Calculated properties

crystal & system & theory & remark & log10 of an upper bound on the high-pressure rate constant in s⁻¹ at 200 °C & log10 of an upper bound on the high-pressure rate constant in s⁻¹ at 300 °C & log10 of an upper bound on the high-pressure rate constant in s⁻¹ at 400 °C \\
\hline
the gas-phase reaction WCl5(OMe) → WCl5 + OMe & - & a collision-limit estimate on r2SCAN-D4//PBE0-D3(BJ) & not checked against measurements; spin-orbit coupling is treated only roughly & -12.0 & -6.7 & -3.0 \\
gas-phase reaction Rh(allyl)(CO)2 → Rh(allyl)(CO) + CO & - & a collision-limit estimate on r2SCAN-D4//PBE0-D3(BJ) & not checked against measurements & -5.3 & -1.2 & 1.6 \\
gas-phase reaction NbEtCl4 → NbCl4 + Et & - & a collision-limit estimate on ωB97M(2)//PBE0-D3(BJ) & not checked against measurements & 2.1 & 5.1 & 7.2 \\
gas-phase reaction [AlCl2(SMe)]2 → 2 AlCl2(SMe) & - & a collision-limit estimate on ωB97M-V//PBE0-D3(BJ) & not checked against measurements & -2.4 & 1.4 & 4.1 \\
gas-phase reaction Y(SiH3)Cl2 → YCl2 + SiH3 & - & a collision-limit estimate on ωB97M-V//PBE0-D3(BJ) & not checked against measurements & -10.0 & -5.3 & -2.0 \\
the gas-phase reaction BCl2(dmae) → BCl2 + dmae & dmae: 2-dimethylaminoethoxo & a collision-limit estimate on r2SCAN-D4//PBE0-D3(BJ) & not checked against measurements & -40.2 & -29.5 & -22.0 \\
the gas-phase reaction YCp2Et → YCp2 + Et & - & a collision-limit estimate on ωB97M(2)//PBE0-D3(BJ) & not checked against measurements & -10.8 & -5.5 & -1.8 \\
gas-phase reaction Zr(iPr)(OMe)3 → Zr(OMe)3 + iPr & - & a collision-limit estimate on r2SCAN-D4//PBE0-D3(BJ) & not checked against measurements & -5.6 & -1.1 & 2.0 \\
gas-phase reaction SnH → Sn + H & - & a collision-limit estimate on CCSD(T)//PBE0-D3(BJ) & not checked against measurements; spin-orbit coupling is treated only roughly & -11.5 & -7.0 & -3.8 \\
gas-phase reaction [ZnHF]2 → 2 ZnHF & - & a collision-limit estimate on ωB97M(2)//PBE0-D3(BJ) & not checked against measurements & 3.0 & 5.3 & 6.9 \\
gas-phase reaction Pt(PF3)4 → Pt(PF3)3 + PF3 & - & a collision-limit estimate on CCSD(T)//PBE0-D3(BJ) & not checked against measurements & 8.8 & 11.0 & 12.5 \\
gas-phase reaction ReF6 → ReF5 + F & - & a collision-limit estimate on ωB97M(2)//PBE0-D3(BJ) & not checked against measurements; spin-orbit coupling is treated only roughly & -24.6 & -17.3 & -12.1 \\
the gas-phase reaction GaCl2(OSiH3) → GaCl(OSiH3) + Cl & - & a collision-limit estimate on PBE0-D3(BJ) & not checked against measurements & -27.4 & -19.7 & -14.3 \\
gas-phase reaction [Pb(OtBu)2]2 → 2 Pb(OtBu)2 & - & a collision-limit estimate on r2SCAN-D4//PBE0-D3(BJ) & not checked against measurements & 1.3 & 4.7 & 7.0 \\
the gas-phase reaction SiMe3(CF3) → SiMe2(CF3) + Me & - & a collision-limit estimate on CCSD(T)//PBE0-D3(BJ) & not checked against measurements & -24.0 & -16.5 & -11.3 \\
gas-phase reaction SnHMe3 → SnMe3 + H & - & a collision-limit estimate on CCSD(T)//PBE0-D3(BJ) & not checked against measurements & -18.9 & -12.7 & -8.3 \\
gas-phase reaction ZrCl3(acac) → ZrCl2(acac) + Cl & acac: acetylacetonato & a collision-limit estimate on CCSD(T)//PBE0-D3(BJ) & not checked against measurements & -28.1 & -20.3 & -14.8 \\
gas-phase reaction In(NMe2)2(OiPr) → In(NMe2)2 + OiPr & - & a collision-limit estimate on r2SCAN-D4//PBE0-D3(BJ) & not checked against measurements & -9.4 & -4.3 & -0.6 \\
gas-phase reaction Ir(MeCp)(chd) → Ir(chd) + MeCp & chd: 1,3-cyclohexadiene & a collision-limit estimate on ωB97M(2)//PBE0-D3(BJ) & not checked against measurements & -40.2 & -29.5 & -22.0 \\
the gas-phase reaction RuCpI(CO)2 → RuCp(CO)2 + I & - & a collision-limit estimate on ωB97M(2)//PBE0-D3(BJ) & not checked against measurements & -11.5 & -6.5 & -3.0 \\
gas-phase reaction ZnMe(iPr) → ZnMe + iPr & - & a collision-limit estimate on PBE0-D3(BJ) & not checked against measurements & -8.2 & -3.5 & -0.2 \\
gas-phase reaction TiF2(OH)2 → TiF(OH)2 + F & - & a collision-limit estimate on CCSD(T)//PBE0-D3(BJ) & not checked against measurements & -44.3 & -33.6 & -26.2 \\
gas-phase reaction Si(iBu)4 → Si(iBu)3 + iBu & - & a collision-limit estimate on ωB97M(2)//PBE0-D3(BJ) & not checked against measurements & -19.3 & -12.1 & -7.0 \\
gas-phase reaction Zn(NMe2)2 → Zn(NMe2) + NMe2 & - & a collision-limit estimate on CCSD(T)//PBE0-D3(BJ) & not checked against measurements & -14.0 & -8.0 & -3.8 \\
gas-phase reaction InCl2(SH) → InCl2 + SH & - & a collision-limit estimate on ωB97M(2)//PBE0-D3(BJ) & not checked against measurements & -15.1 & -9.4 & -5.4 \\
gas-phase reaction SnMe3(OiPr) → SnMe3 + OiPr & - & a collision-limit estimate on ωB97M-V//PBE0-D3(BJ) & not checked against measurements & -19.3 & -12.5 & -7.8 \\
gas-phase reaction CdH → Cd + H & - & a collision-limit estimate on CCSD(T)//PBE0-D3(BJ) & not checked against measurements & 6.9 & 8.2 & 9.1 \\
the gas-phase reaction BMeCl2 → BMeCl + Cl & - & a collision-limit estimate on PBE0-D3(BJ) & not checked against measurements & -37.7 & -28.0 & -21.3 \\
the gas-phase reaction Sr(Me-amd)2 → Sr(Me-amd) + Me-amd & Me-amd: N,N'-dimethylacetamidinato & a collision-limit estimate on r2SCAN-D4//PBE0-D3(BJ) & not checked against measurements & -21.1 & -13.9 & -8.9 \\
gas-phase reaction SiCl3(OSiMe3) → SiCl3 + OSiMe3 & - & a collision-limit estimate on ωB97M-V//PBE0-D3(BJ) & not checked against measurements & -43.7 & -32.6 & -24.8 \\
the gas-phase reaction SiMe(OH)3 → Si(OH)3 + Me & - & a collision-limit estimate on r2SCAN-D4//PBE0-D3(BJ) & not checked against measurements & -23.0 & -15.9 & -10.8 \\
the gas-phase reaction Ge(NMe2)2(OiPr)2 → Ge(NMe2)(OiPr)2 + NMe2 & - & a collision-limit estimate on PBE0-D3(BJ) & not checked against measurements & -11.7 & -6.0 & -2.0 \\